Calculated properties

zinc oxide, point defect As_Zn, charge +2, spin 1/2, about C3v symmetry, nucleus: Zn with 4 O at 1.94 to 2.16 Å, 3.35 Å from the atom with the most spin, mean of 3 alike; PBEsol on HSE06 geometries (remark: this charge is never the stable one; the isotropic part lacks core polarization); isotropic hyperfine coupling constant of ⁶⁷Zn 3.60 MHz; b(⁶⁷Zn) (hyperfine convention A∥ = a + 2b) 0.30 MHz
3C-SiC [F-43m], Al on Si's site, charge -1; r²SCAN; d_Al–C (4 nearest C) 1.97 Å; spring constant along the Al–C axis for each of the 4 nearest C atoms 8.8 eV/Å²
Zr₂Si as a non-crystalline solid, melt-quenched; PBEsol (remark: a learned potential made the glass); typical Si–Si nearest-neighbor distance 2.72 Å; characteristic distance from Si to its nearest Zr neighbour 2.66 Å; typical Zr–Zr nearest-neighbor distance 2.98 Å
zinc-blende aluminum phosphide, point defect S_P, charge +1, no free-carrier scattering; r²SCAN + T-matrix and Boltzmann transport (remark: this method missed its lab check on dopants that give free carriers; the defect's scattering is probably a little low); lattice thermal conductivity at room temperature for a defect concentration of 1 × 10¹⁷ cm⁻³ 106 W m-1 K-1; κ_ph (T = 300 K, n_def = 1 × 10¹⁸ cm⁻³) 106 W m-1 K-1; lattice thermal conductivity κ_l (300 K, 1e19 defects/cm³) 105 W m-1 K-1; κ_ph (T = 300 K, N_def = 1 × 10²⁰ cm⁻³) 98.0 W m-1 K-1; 300 K lattice thermal conductivity at a defect density of 1E21 cm-3 69.5 W m-1 K-1
aluminum-doped HfO₂/SiO₂ on (001) silicon, mean line of the regular Si atoms inside the amorphous SiO2 on the channel's lower face in a stack; r²SCAN ΔSCF on HSE06 geometries (remark: one small model of the interface; includes this model's interface dipole); binding energy of the Si 2p core level from the top of the silicon valence band, calibrated using one experimental line 103.38 eV
CH₃N(CH₃)CH₂CHN(CH₃)CH₃ ligand detachment from Co(CH₃N(CH₃)CH₂CHN(CH₃)CH₃)Cl₂* to give CoCl₂* and CH₃N(CH₃)CH₂CHN(CH₃)CH₃* on the Al/Co termination of CoAl(110); rev-vdW-DF2 (remark: this method puts whole depositions too far uphill); reaction energy relative to isolated adsorbed species, without coadsorbate interactions -0.25 eV
one Pb atom on substrate-free monolayer 1H-MoS₂ with a Mo-centred vacancy complex that includes all six S neighbours, three from each face, where it lands, in a periodic sheet of 74 atoms; HSE06+rVV10 on r²SCAN+rVV10 geometries; top filled electronic level, measured from the vacuum level on the side where the atom sits -6.19 eV; lowest unoccupied level relative to vacuum on the atom side -5.20 eV
zinc-blende Ge₀.₅Si₀.₅ [F-43m], point defect C_Si, ordered model, neutral, 1e20 defects/cm³; r²SCAN + T-matrix and Boltzmann transport (remark: this method missed its lab check; the real, disordered material conducts heat much less well); lattice thermal conductivity at room temperature with a boundary scattering length of 20 nm 8.61 W m-1 K-1; lattice thermal conductivity at room temperature with a boundary scattering length of 100 nm 20.4 W m-1 K-1; lattice thermal conductivity at room temperature with a boundary scattering length of 1000 nm 47.6 W m-1 K-1